With OFR2, we obtain for monoclinic Al2 As1 Ga6 P4 Sb3 [Cm] (remark: doubtful: it includes the strain energy of another functional's geometry) a mixing enthalpy with respect to Pm Ga3AlP2Sb2 and Pm Ga3AlP2As2 of 6.301 meV atom⁻¹.